DFT results

an isolated slab with 4 metal-atom layers built from bulk ferroelectric Pca21 ZrO$_2$ in the (011) orientation (polar c axis, 38 Å² surface cell with 3 H$_2$O adsorbed per face and 1 H⁺ moved from the P+ face to the P− face) was studied in r2SCAN+rVV10 (remark: not checked against measurements), where its surface stress along the 5.27 Å cell edge (tensile positive) equals -0.43 N/m, its surface stress perpendicular to the 5.27 Å cell edge (tensile positive) equals 1.28 N/m and its abs. shear surface stress (along the 5.27 Å cell axis) equals 0.05 N/m.